the loss of one H atom from adsorbed CH$_{3}$N to the Si/Ti-terminated Ti$_{5}$Si$_{3}$(0001) surface, leaving CH$_{2}$N* and H* was studied in harmonic transition-state theory on rev-vdW-DF2 (remark: this method missed its lab check on barriers; the program warned about an electronic state), where its log10(k$_{f}$/s⁻¹) at 200 °C equals 5.4, its log10(k$_{f}$/s⁻¹) at 300 °C equals 6.7, its log10(k$_{f}$/s⁻¹) at 400 °C equals 7.6 and its log10(k$_{rev}$/s⁻¹) at 300 °C, per site at unit coverages equals 0.2.